DFT results

* InGa4P2As3 in R3m, no. 160: DFT-PBEsol volume 22.7 Å³ per atom
* Sr3Al in P4/mmm, no. 123: DFT-PBEsol elastic Debye temperature 189.0 K
* ZnCdSSe in Cm, -0.5% biaxial strain in the (001) plane: DFT-PBEsol (remark: without LO-TO splitting) highest zone-center phonon 301 cm⁻¹
* Sr2PtZn in Amm2, no. 38: DFT-PBEsol phonon-limited resistivity at 300 K 19.7 μΩ cm
* hexagonal perovskite barium nickelate, (10-10) in-plane biaxial strain of +1.5%: DFT-PBEsol (remark: without LO-TO splitting) highest zone-center phonon 626 cm⁻¹
* Hg4ZnS4Se in R3m, no. 160, lattice parameters set to Cd4ZnS4Se values: DFT (r2SCAN) (remark: without LO-TO splitting) highest zone-center phonon 320 cm⁻¹
* SrPdGa3 in I4mm: DFT (r2SCAN) resistivity from phonons at 300 K (in the basal plane) 15.55 μΩ cm, resistivity from phonons at 300 K (along c) 19.85 μΩ cm, electron-phonon coupling constant λ 0.493, electrons' mean free path at 300 K 7.926 nm
* Ba2V2Se2OF2 in I4/mmm, no. 139: DFT (r2SCAN) (remark: not the ground state) magnetic moment 0.67 μB per atom
* SrCaTiPtO6 in I-4, no. 82: hybrid DFT (HSE06) (remark: doubtful: the cell and its end members may not have kept one structure) energy of mixing from Sr2TiPtO6 and Ca2TiPtO6 in the I4/m structure 6.040 meV/atom
* Ra2HgSeO6 in Fm-3m, no. 225: PET-MAD-S 1.6 (machine-learned potential) (remark: without LO-TO splitting) highest zone-center phonon 557 cm⁻¹
* MgCu in P4/mmm, on the lattice of MgNi: DFT (LDA) lowest optical phonon at the zone centre (negative if imaginary) 286.1 cm⁻¹
* LaPdGa in C2/m, no. 12: MS0 (remark: doubtful: it includes the strain energy of another functional's geometry) formation energy -0.87 eV per atom
* CsZnSbBr4Cl2 in C2, no. 5: DFT (LDA) (remark: doubtful: it includes the strain energy of another functional's geometry) energy of mixing from CsZnSbCl6 and CsZnSbBr6 in the P312 structure -1.715 meV/atom
* Cu2SOH2 in Pmn2_1, no. 31: DFT-PBEsol (remark: doubtful) hole mass (harmonic mean over directions) 0.966 m_e
* V3Zn6AlGa2 in C2/m: DFT (r2SCAN) density 7.185 g/cm³, mean distance to the nearest neighbour 2.648 Å, lattice constant a 9.400 Å, lattice constant b 5.316 Å, lattice constant c 6.584 Å, β of the conventional cell 91.67 °
* Ir2CdAl in P4/mmm, no. 123: hybrid DFT (HSE06) elastic constant C13 156.2 GPa, elastic constant C33 278.7 GPa, elastic constant C44 121.3 GPa, Poisson's ratio (Hill average) 0.289, longitudinal speed of sound in a polycrystal 4.828 km/s, transverse speed of sound in a polycrystal 2.629 km/s
* aluminum vanadate in F-43m, no. 216, (001) in-plane biaxial strain of +2%: DFT (r2SCAN) volume 21.1 Å³ per atom
* NaK3TiS4 in P-43m, no. 215: PET-MAD-S 1.6 (machine-learned potential) volume 44.4 Å³ per atom
* tetragonal SrCuO2, (001) in-plane biaxial strain of +1.6%: DFT-PBEsol density of states within about 0.2 eV of the Fermi level 0.189 states/eV per atom, mean Fermi velocity 6.477 10⁵ m/s, energy relative to the unstrained cell 7.029 meV/atom, mean in-plane stress, positive in tension 5.484 GPa
* SnGe in C2/m, no. 12: DFT (r2SCAN) density of states within about 0.2 eV of the Fermi level 0.014 states/eV per atom
* Hf3Al2B4 in R32: DFT (r2SCAN) density 9.414 g/cm³, mean distance to the nearest neighbour 2.106 Å, lattice constant a 5.990 Å, lattice constant c 10.78 Å, mean distance from B to its 3 nearest neighbours 1.949 Å, mean distance from Al to its 3 nearest neighbours 2.114 Å
* Cd5HgSe3Te3 in P3m1: hybrid DFT (HSE06) theoretical band gap 0.69 eV
* Sr2CdI6 in P-31m, no. 162: r²SCAN+D3(BJ) formation energy -1.77 eV per atom
* Rh5Ni in P4/mmm, no. 123: BEEF-vdW formation energy 0.02 eV per atom